DFT results

Formula  Space group  Theory  Result  measured
SrIrF6·2H2O  P21/c  HSE  calculated minimum direct band gap 2.20 eV  -
Pt3Si4  C2/m  r²SCAN  atomic volume 16.0 Å³/atom  -
BaAgAu3  Cmcm  HSE  calculated fundamental gap including spin–orbit effects 0.00 eV  -
Sr4Sb2O  P21/m  r2SCAN+rVV10  elastic constant C44 22.0 GPa; elastic constant C55 24.5 GPa; elastic constant C66 14.4 GPa; elastic constant C15 -20.0 GPa; elastic constant C25 0.4 GPa; elastic constant C35 1.8 GPa  -
CsHBrCl  Ima2  HSE  calculated minimum direct band gap 5.86 eV; calculated fundamental gap including spin–orbit effects 5.75 eV; calculated lowest direct bandgap including spin-orbit interaction 5.75 eV  -
NaMoSiO5  C2/c  HSE  max. abs. magnetic moment per Mo atom (within atomic spheres) 0.53 μ_B  -
WO3  Pbcn  r²SCAN  electron effective mass m* 0.45 m_0  WO3 (P21/c): electron mass 0.9 m_e (298 K, approximate value)
Rb2Ag2SnTe4  Fmm2  r2SCAN+rVV10  calculated minimum direct band gap 0.64 eV; calculated fundamental gap including spin–orbit effects 0.66 eV  -
La3Zn2Si4  C2/m  r²SCAN  per-atom electron population of the occupied La(5d) states 2.4; centre of gravity of the occupied La 5d states with respect to the Fermi energy -2.12 eV; per-atom electron population of the occupied La(4f) states 0.1; centre of gravity of the occupied La 4f states with respect to the Fermi energy -1.93 eV; per-atom electron population of the occupied Zn(3d) states 9.9; centre of gravity of the occupied Zn 3d states with respect to the Fermi energy -7.78 eV  -
Rb3NpV2Se6  C2/m  r2SCAN+rVV10  atomic volume 26.8 Å³/atom  -
Sr2NiSi2  C2/m  r²SCAN  d_NN(Ni–Si) 2.31 angstrom; d_NN(Sr–Si) 3.09 angstrom  -
Ti12Al3Sb  Pmmm  r²SCAN  average Bader charge of Ti 0.51 e; average Bader charge of Al -1.44 e; average Bader charge of Sb -1.84 e  -
Sr2Cu2TeO6Br2  P21/c  r2SCAN+U  largest sphere-integrated spin magnetic moment 0.68 μ_B; E(best non-AM order) − E(best AM order) -9.0 meV per magnetic atom  -
La2FeRuAs2O2  P-4m2  r²SCAN  elastic constant C11 180 GPa; elastic constant C12 60.6 GPa; elastic constant C13 68.6 GPa; elastic constant C33 115 GPa; elastic constant C44 43.3 GPa; elastic constant C66 56.6 GPa  -
LaPt4Zn  P-6m2  r²SCAN  abs(C_Q) for Zn 26.6 MHz; maximum zinc nuclear quadrupole resonance (NQR) frequency 7.99 MHz  -
platinum(IV) oxide  P63mc  r2SCAN+rVV10  E_form -0.60 eV per atom  PtO2 (phase not stated): formation enthalpy -133.3 kJ/mol
BaSrPd2As2  P-3m1  r2SCAN+rVV10  principal component of the electric field gradient at the barium site -7.80 ×10²¹ V/m²; barium electric field gradient (EFG) asymmetry parameter 0.00; abs(C_Q) for Ba 44.5 MHz; maximum barium nuclear quadrupole resonance (NQR) frequency 22.3 MHz; principal component of the electric field gradient at the strontium site -2.02 ×10²¹ V/m²; strontium electric field gradient (EFG) asymmetry parameter 0.00  -
Cs2NiAtO6  C2/m  r2SCAN+U shifted to the HSE06 gap  static refractive index n(0) 1.91; ε_∞ 3.66; refractive index n (λ = 589 nm) 1.99; long-wavelength birefringence 0.300; Δn at 589 nm 0.362; reciprocal dispersive power 14  -
Ca3Ag2Ge  P-3m1  r²SCAN  DOS at the Fermi level 0.33 per eV per atom  -
Ba4AuIn2  I4/mmm  r²SCAN  ⟨V_Bader⟩(Ba) 34.5 Å^3; ⟨V_Bader⟩(Au) 49.8 Å^3; ⟨V_Bader⟩(In) 47.3 Å^3  -
ScTi5Zn6  C2/m  r²SCAN  ⟨V_Bader⟩(Sc) 11.4 Å^3; ⟨V_Bader⟩(Ti) 12.5 Å^3; ⟨V_Bader⟩(Zn) 19.5 Å^3  -
Ta2NiRuSn2  I-42d  HSE  calculated energy band gap 0.64 eV  -
C10H20CaN2O8S2  P-1  HSE  calculated energy band gap 6.74 eV  -
AgAuS4  P2/c  r²SCAN  elastic constant C44 14.3 GPa; elastic constant C55 29.5 GPa; elastic constant C66 22.1 GPa; elastic constant C15 -2.8 GPa; elastic constant C25 -4.1 GPa; elastic constant C35 1.7 GPa  -